Computed values

At the r2SCAN+rVV10 level, FrK2TaPo4 in I-42m shows a formation energy of -0.67 eV per atom.
According to r2SCAN+rVV10, HgAs in R-3m has a formation energy of 0.04 eV per atom.
At the r²SCAN level, Sr3RhSn2 in Pnma shows a formation energy of -0.64 eV per atom.
At the r2SCAN+rVV10 level, Na3Tl3SrI8 in R-3m shows a formation energy of -1.25 eV per atom.
According to r²SCAN, Sc4Rh2PtIn in R-3m has a formation energy of -0.93 eV per atom.
According to r²SCAN, ZrCrAl4 in Pmma has a formation energy of -0.18 eV per atom.
According to r²SCAN, Y2Ni4ZnGe3 in P-4m2 has a formation energy of -0.66 eV per atom.
According to r²SCAN, Mg4In2Bi in Cmcm has a formation energy of -0.07 eV per atom.
At the r²SCAN level, Mg2Ag6Al in P4_2/mnm shows a formation energy of -0.13 eV per atom.
According to r²SCAN, Cs2PO3F (cesium monofluorophosphate) in Pnma has a formation energy of -2.61 eV per atom.
At the r2SCAN+U level, Bi2CuPtO6 in P21/c shows a formation energy of -1.04 eV per atom.
According to r2SCAN+rVV10, C24H18N6 in P-1 has a formation energy of 0.05 eV per atom.
At the r2SCAN+rVV10 level, Cs2LiEuCl6 in Fm-3m shows a formation energy of -2.37 eV per atom.
According to r²SCAN, Sc6Sb5As in C2/m has a formation energy of -1.18 eV per atom.
According to r²SCAN, AcMg2NbN4 in Pmn2_1 has a formation energy of -1.25 eV per atom.
At the r2SCAN+U+rVV10 level, RbCuBr2F in P21/m shows a formation energy of -1.48 eV per atom.
According to r²SCAN, FeNi3 in P6_3/mmc has a formation energy of -0.11 eV per atom.
At the r²SCAN level, Na3ScNp2S6 in C2/m shows a formation energy of -1.94 eV per atom.
According to r²SCAN, PdCu6Au12 in R-3 has a formation energy of -0.04 eV per atom.
At the r²SCAN level, Y2Ni15Ir2 in R-3m shows a formation energy of -0.19 eV per atom.
At the r²SCAN level, Y3Ag2Zn7 in R-3m shows a formation energy of -0.34 eV per atom.
According to r²SCAN, Sr3Pt2 in R-3 has a formation energy of -0.81 eV per atom.
At the r²SCAN level, Ba4AgN in P21/c shows a formation energy of -0.35 eV per atom.
At the r²SCAN level, Ca2Pd in Pnma shows a formation energy of -0.51 eV per atom.